crystal  space group  case  functional  remark  result
clean NiSi(010) (Pnma setting, b the shortest axis)  -  Cl atom (bonded to Si of the surface) of reacted SiH3Cl (split into SiH3 (on Ni and Si) and Cl (on Si)), adsorption density 0.89 nm⁻²  PBEsol ΔSCF on r2SCAN+rVV10 geometries  its lab check passed, but had no case like this; the thin slab distorts; the surface is metastable, as it has a lower form; other products may be lower  binding energy Eb of the chlorine 2p3/2 level with respect to the Fermi energy after calibration to one experimental line 198.78 eV
thermal (plasma-free) ALD of Ir on Ir(211), Ir(CH2CHCH2)3 + H2O chemistry  -  doses: 10 Pa for 2 s then 100 Pa for 10 s, with 5 s purges  a mean-field microkinetic model on r2SCAN+rVV10//rev-vdW-DF2 (worse than guessing on published processes)  this model missed its lab check; every site acts as a step edge in the model; the precursor already loosens a ligand as it lands; the model has no sink for the precursor's carbon, so any that stays limits growth; no growth of Ir, with solid C favoured; that may be false, as this functional puts deposition too far uphill; a gap in growth may be false, as a full layer can jam in the model  net growth per cycle (GPC) of Ir at 100 °C 0.00 atoms/nm²; net growth per cycle (GPC) of Ir at 200 °C 0.00 atoms/nm²
gas-phase reaction GeMe3(CH2tBu) → GeMe3 + CH2tBu  -  -  ωB97M(2)//PBE0-D3(BJ)  -  reaction enthalpy for bond cleavage at 298 K 330.3 kJ mol⁻¹
Mo at the Cu(111)/β-Si3N4(0001) coincidence interface  -  interfacial solute density of one atom per 0.50 nm², 9:1 surface cells in coincidence at 0°, Si3N4 side strained by -0.3% and -0.3%  DFT (PBEsol)  not checked against measurements; an idealized interface, with no sites tried inside the Si3N4  lowest segregation energy, referenced to a substitutional site in bulk Cu (negative values favour segregation) -0.47 eV
gas-phase reaction Cu(nacnac)(C2Me2) → Cu(nacnac) + butyne  -  C2Me2: 2-butyne, butyne: 2-butyne, nacnac: N,N'-dimethyl-2,4-pentanediiminato  ωB97M-V//PBE0-D3(BJ)  this method missed its lab check  reaction enthalpy for bond cleavage at 298 K 112.1 kJ mol⁻¹; G(products) − G(reactants) at 298 K and 1 bar 61 kJ mol⁻¹; G(products) − G(reactants) at 500 K and 1 bar 25 kJ mol⁻¹; G(products) − G(reactants) at 700 K and 1 bar -10 kJ mol⁻¹
SiH4 adsorbed on the fluorinated m-ZrO2(-111) surface with a surface F density of 18.0 nm⁻²  -  molecularly adsorbed at 0.75 per nm²  ωB97M-V//r2SCAN+rVV10  not checked against measurements; the surface is metastable, as it has a lower form  adsorption energy, negative when adsorption is favourable -0.34 eV
amorphous Si36N22C28H54 (SiCN:H, [H] = 39 at.%)  -  one N2 molecule, diffusion bottleneck in a single cell, its center 1.78 Å from the closest atom of the guest-free glass, closest contact d(N–H) = 2.41 Å  PBE0-D3(BJ) on r2SCAN+rVV10 geometries  not checked against measurements; the glass is a bond-switching model; the top is approximate, as no saddle converged  permeation activation energy EP (maximum along the most favorable pathway through the glass, measured from the free gas) 0.13 eV; percolation barrier for diffusion through the glass, measured from the deepest site 0.39 eV
α-cristobalite SiO2(101) with 4.9 single silanols per nm²  -  Hf atom (in C4H15HfN2O3Si; bonded to 3 O and N, and to 2 O of the surface) of the adsorbed product of the step Hf-O-H* + SiH(NMe2)3 → Hf-O-SiH(NMe2)2* + HNMe2 (earlier: HfCl4 binds at O-H and loses Cl as HCl, then H2O replaces the grafted group's Cl with OH, releasing HCl (three times)), coverage 0.61 per nm²  PBEsol ΔSCF on r2SCAN+rVV10 geometries  its lab check passed, but had no case like this; its calibration, in a metal, may not carry over; the product may have lower forms; less sure for a transition metal in a compound  EB(Hf 4f7/2) (adsorbate-free surface E_vac = 0, calibrated to one experimental line) 22.19 eV
a single Mo adatom at a close-packed step, with Sn in every second site of its edge, of Mo(110)  -  -  transition-state theory on PBEsol with r2SCAN+rVV10's prefactor  the same calculation in r2SCAN+rVV10 missed its lab check on barriers; the adatom is metastable, as it's lower once it enters or rearranges the surface; the added element's arrangement is assumed  k_edge per path for hopping along the step foot (T = 25 °C) 0.019 s⁻¹; k_edge per path for hopping along the step foot (T = 100 °C) 12 s⁻¹; k_edge per path for hopping along the step foot (T = 250 °C) 20000 s⁻¹; k_edge per path for hopping along the step foot (T = 400 °C) 1.2e+06 s⁻¹
H-terminated Ge(100)-(2×1) (one H per dimer atom)  -  etch step (*Ge)2(*GeH)GeH + H2O(g) → (*Ge)2(*GeH)Ge(OH) + H2(g) (H2O replacing H), 1.28 nm² supercell  HSE06-D3(BJ)//r2SCAN+rVV10 with a CCSD(T) cluster correction  not checked against measurements  adsorption energy E_ads before reaction (negative = exothermic) -0.21 eV; E(separated products) − E(separated reactants) 0.08 eV; energy of the adsorbed products relative to the separated reactants 0.02 eV; desorption energy of the gas-phase product 0.07 eV
cubic Au  Fm-3m  exchange of a solute Ag atom with a neighboring Au vacancy, jump distance 2.92 Å, fractional displacement (0, 0.5, 0.5)  LAK + a wind-force scattering model  the same calculation in r2SCAN missed its lab check; the calculated sign isn't robust  electromigration wind-force coefficient K, Z*_wind × ρ, with j parallel to the jump vector (negative = force in the direction of electron flow) -12 micro-ohm cm
the asymmetric 35.4° grain boundary (1 -4 1)/(-11 -4 5) (Σ27) in fcc Rh  -  -  LAK + Landauer transport  the same calculation in r2SCAN missed its lab check  specific resistance 0.432 fΩ m²; mean electron reflectance with the (1 -4 1) grain as the incident side 50.9 %; mean electron reflectance with the (-11 -4 5) grain as the incident side 50.5 %; Landauer–Büttiker conductance per unit area 1.173 ×10¹⁵ S/m²